Calculated properties

## InGaZnO4 (amorphous, low density, 5.24 g/cm³), O atom (bonded to 1 In and 3 Zn; 3.64 Å from the defect) at an O vacancy (charge +2; the missing O was bonded to 2 Ga and 1 Zn; nearest metals Zn at 1.7 Å, Ga at 2.6 Å, Ga at 2.8 Å, Ga at 3.6 Å and Ga at 3.7 Å)
r²SCAN results
remark: such values missed their lab check; a learned potential made the glass; includes a lasting rearrangement of the glass
quadrupole coupling C_Q of ¹⁷O: 1.59 MHz
field-gradient asymmetry η: 0.56

## amorphous In-Ga-Zn oxide (In:Ga:Zn = 10:1:1), O atom (bonded to 4 In at 2.09 to 2.29 Å), defect-free, quenched sample 4
r2SCAN with semicore states results
remark: such values missed their lab check; a learned potential made the glass
quadrupole coupling C_Q of ¹⁷O: 2.18 MHz

## amorphous indium zinc oxide with an atomic In:Zn ratio of 2:1, O atom (bonded to 1 In and 3 Zn at 1.95 to 2.29 Å), quenched structure 2, no defects
LAK on r2SCAN geometries results
remark: such values missed their lab check; a learned potential made the glass
quadrupole coupling C_Q of ¹⁷O: -2.43 MHz

## non-crystalline In–Ga–Zn oxide with [In]:[Ga]:[Zn] = 1:1:4, O atom (bonded to 1 Ga and 3 Zn; 3.95 Å from the defect) at interstitial H (charge -1; as a hydroxyl; nearest metals In at 2.5 Å, Zn at 2.7 Å, Zn at 2.7 Å, Zn at 2.7 Å and Zn at 2.7 Å)
r²SCAN results
remark: such values missed their lab check; a learned potential made the glass; metals trap two of the electrons, and in HSE06 such forms are almost never as stable as charge +1; includes a lasting rearrangement of the glass
quadrupole coupling C_Q of ¹⁷O: 1.35 MHz
field-gradient asymmetry η: 0.57

## Ga2O3 (amorphous), O atom (bonded to 3 Ga; 2.91 Å from the defect) at an O vacancy (charge +2; the missing O was bonded to 3 Ga; nearest metals Ga at 1.8 Å, Ga at 2.2 Å, Ga at 2.4 Å, Ga at 2.4 Å and Ga at 3.2 Å)
HSE06 on r2SCAN geometries results
remark: such values missed their lab check; a learned potential made the glass; includes a lasting rearrangement of the glass
quadrupole coupling C_Q of ¹⁷O: 5.62 MHz

## amorphous In-Ga-Zn oxide (In:Ga:Zn = 4:2:3), O atom (bonded to 1 In, 1 Ga and 1 Zn; to 1 In, 2 Ga and 1 Zn without the defect; 2.45 Å from the defect) at an O vacancy holding one H (charge +1; as H on metal; the missing O was bonded to 1 In, 1 Ga and 1 Zn; nearest metals Ga at 2.0 Å, Zn at 2.0 Å, In at 2.2 Å, In at 3.2 Å and In at 3.3 Å)
HSE06 on r2SCAN geometries results
remark: such values missed their lab check; a learned potential made the glass; includes a lasting rearrangement of the glass
quadrupole coupling C_Q of ¹⁷O: 4.97 MHz